When Cl₆SiTl₂ (Fm-3m, #225) (temperature: 600, doping: 21) is calculated with scattering in proportion to the density of states in r²SCAN, the Seebeck coefficient at 600 K and a hole concentration of 10²¹ cm⁻³ with a scattering rate proportional to the density of states is 47 μV K⁻¹.

When RbK2As (Fm-3m) (temperature: 600, doping: 21) is calculated with scattering in proportion to the density of states in r²SCAN with spin-orbit coupling, the Seebeck coefficient at 600 K and a hole concentration of 10²¹ cm⁻³ with a scattering rate proportional to the density of states is 169 μV K⁻¹.

We ran scattering in proportion to the density of states in r²SCAN with spin-orbit coupling on zinc-blende CuCl (F-43m) (temperature: 600, doping: 21) and found that its Seebeck coefficient at 600 K and a hole concentration of 10²¹ cm⁻³ with a scattering rate proportional to the density of states is 121 μV K⁻¹.